compound  symmetry  case  functional  remark  average electron effective mass [m_e]
Na3SbSeS3  R3m, No. 160  -2.25% (0001) biaxial strain  PBE+D3  doubtful  0.83
In4GaAl2P7  R3m, No. 160  uniaxially strained by +3% along [11-20], zero transverse strain  DFT-PBE  -  0.08
GeSb2Se4  R3m, No. 160  -  DFT-PBE  doubtful: the gap is so narrow that the bands may be inverted  0.18
barium calcium tungstate  I4/m, No. 87  -  RPBE  -  0.87
Zn2Ta2O7  Fd-3m, No. 227  -  RPBE  -  0.32
ordered Zr0.25Ti0.75O2  Cmmm, No. 65  -0.8% (010) biaxial strain  GFN1-xTB (tight binding)  doubtful  1.55
MgPb3O4  I4mm  +0.75% biaxial strain in the (001) plane  DFT (LDA)  -  0.40
NaCl-type sodium iodide  -  -  RPBE  -  0.31
ordered In0.75Al0.25N  Cmmm, No. 65  -  DFT-PBE  doubtful: the gap is so narrow that the bands may be inverted  0.10
SnGe2N4  Imma  +2% biaxial strain in the (001) plane, other dimensions held  DFT (LDA)  -  0.12
MgCdAl4O8  F-43m, No. 216  -  DFT-r2SCAN  -  0.37
ordered Sn0.2Si0.8C  P3m1, No. 156  -  optB88-vdW  -  0.42
InScO3  R3m, No. 160  -  DFT-PBE  -  0.29
GeBi2Te4  -  sheet, +0.8% uniaxial strain in its plane, at right angles to a shortest lattice vector  DFT-PBE  -  0.11
LiAgTa2O6  R3  -1.5% biaxial strain in the (0001) plane, other dimensions held  DFT-PBEsol  -  0.90
YLuTa2O8  P2, No. 3  -  DFT-r2SCAN  -  1.87
Rb6GaAlO6  Cm, No. 8  -  PBE+D3  -  0.37
Ag2LiScCl6  Fm-3m, No. 225  under 3 GPa pressure  DFT-PBE  -  0.35
Y3Sn6N11  P4bm  -  DFT-r2SCAN  -  0.23
Li2TaPO6  R-3  -  DFT (LDA)  -  1.20
PbSnO3  P4mm  -  DFT-r2SCAN  -  0.28
TiSiO4  F-43m  -  DFT-PBEsol  -  3.53
ordered Sn0.1Si0.4Ge0.5  I-4, No. 82  uniaxially strained by +1% along [001], zero transverse strain  AM05  -  0.26
Sc2In2GaN5  Cm  -  DFT-r2SCAN  -  0.22